Simulation summary

According to HSE06, In5Al3As2Sb6 in Pm has a calculated widest gap in the density of states around E_F of 0.655 eV and a calculated electronic gap between occupied and empty levels of 0.655 eV.

At the HSE06 level, Zn-site Cu (CuZn) (next to 1 S and 3 Se) in monoclinic ordered Mg0.5Zn0.5S0.5Se0.5 in Cm (1 in 8) shows a calculated widest gap in the density of states around E_F of 2.084 eV, a calculated electronic gap between occupied and empty levels of 0.000 eV, a total spin moment m_s of the cell of 1 μB and a maximum spin magnetic moment on a single atom of 0.302 μB.

According to r2SCAN+rVV10, Sr-site Ba (BaSr) (site 3 of 3) in δ-strontium metasilicate (1 in 6) has a calculated widest gap in the density of states around E_F of 5.173 eV and a calculated electronic gap between occupied and empty levels of 5.173 eV.

According to HSE06, Sb-site Si (SiSb) in monoclinic Rb2SnSb2 in C2/c (1 in 12) has a calculated widest gap in the density of states around E_F of 0.990 eV, a calculated electronic gap between occupied and empty levels of 0.990 eV, a total spin moment m_s of the cell of 1 μB and a maximum spin magnetic moment on a single atom of 0.367 μB.

According to r2SCAN, rhombohedral BaNiSe2O8 in R-3 has a calculated widest gap in the density of states around E_F of 3.185 eV and a calculated electronic gap between occupied and empty levels of 3.185 eV.

At the PBEsol level, Cd substituting for Sc in SrSc2O4 in Fd-3m (1 in 8) shows a calculated widest gap in the density of states around E_F of 3.251 eV.

At the LDA level, Br-site I (IBr) (site 1 of 2) in orthorhombic Tl2PdFBr3 in Amm2 (1 in 12) shows a calculated widest gap in the density of states around E_F of 0.667 eV and a calculated electronic gap between occupied and empty levels of 0.530 eV.

At the B3LYP level, Pb substituting for Si (site 6 of 9) in Ge5Si9C2 in Cm (1 in 27) (remark: doubtful) shows a calculated widest gap in the density of states around E_F of 0.238 eV and a calculated electronic gap between occupied and empty levels of 0.238 eV.

At the LDA level, tetragonal YGe2TaO8 in I-4m2 shows a calculated widest gap in the density of states around E_F of 3.720 eV and a calculated electronic gap between occupied and empty levels of 3.720 eV.

At the HSE06 level, monoclinic ordered Sc0.5Ga0.25Al0.25N in Pm shows a calculated widest gap in the density of states around E_F of 3.804 eV and a calculated electronic gap between occupied and empty levels of 3.804 eV.

At the CAM-B3LYP level, LiC2H3O5 in P1 shows a calculated widest gap in the density of states around E_F of 8.541 eV and a calculated electronic gap between occupied and empty levels of 8.541 eV.

According to PBE0, trigonal RhTeBr in P3m1 has a calculated widest gap in the density of states around E_F of 2.139 eV and a calculated electronic gap between occupied and empty levels of 2.139 eV.

At the TPSSh level, N substituting for O in NaO in P63/mmc (1 in 16) shows a calculated widest gap in the density of states around E_F of 1.267 eV, a calculated electronic gap between occupied and empty levels of 0.000 eV, a total spin moment m_s of the cell of 1 μB and a maximum spin magnetic moment on a single atom of 0.500 μB.

At the r2SCANh level, Ge substituting for P (next to 8 K and 3 Rb) in RbK5P2 in P3m1 (1 in 6) (remark: doubtful) shows a calculated widest gap in the density of states around E_F of 0.202 eV and a calculated electronic gap between occupied and empty levels of 0.202 eV.

According to evGW0@r2SCAN, tetragonal CsRb2IrO4 in I-4m2 (remark: doubtful) has a calculated widest gap in the density of states around E_F of 2.500 eV.

According to PBEsol, Sr-site Hf (HfSr) in monoclinic strontium tungstate in C2/c (1 in 4) has a calculated widest gap in the density of states around E_F of 2.879 eV and a calculated electronic gap between occupied and empty levels of 0.000 eV.